Crystal & Symmetry & System & Theory & Softest optical mode frequency at q = 0 (negative if unstable) [cm-1] \\
\hline
rhombohedral ordered Si$_{0.5}$Ge$_{0.25}$Sn$_{0.25}$ & R3m & +2.4% [1$\bar{1}$00] uniaxial strain, lateral dimensions fixed & GFN1-xTB (tight binding) & 43.51 \\
CSi2N4 & P21/m & -1% uniaxial strain along [010] & GFN1-xTB (tight binding) & 170.8 \\